First-principles data

r2SCAN+DMFT on the frontier bands at 600 K, paramagnetic run on AcTiO3 (Pnma), bands: r2scan, kelvin: 600 finished: calculated paramagnetic-state energy gap from dynamical mean-field theory applied to the frontier bands = 1.2 eV, long-lived μ_loc (DMFT, frontier bands) = 1 Bohr magnetons
r2SCAN+DMFT on the frontier bands at 600 K, paramagnetic run on MoAsO4 (P21/c) finished: calculated paramagnetic-state energy gap from dynamical mean-field theory applied to the frontier bands = 1.8 eV, long-lived μ_loc (DMFT, frontier bands) = 1 Bohr magnetons
r2SCAN+DMFT on the frontier bands at 600 K, paramagnetic run on AcVO3 (Imma), bands: r2scan, kelvin: 600 finished: calculated paramagnetic-state energy gap from dynamical mean-field theory applied to the frontier bands = 1.3 eV, long-lived μ_loc (DMFT, frontier bands) = 2 Bohr magnetons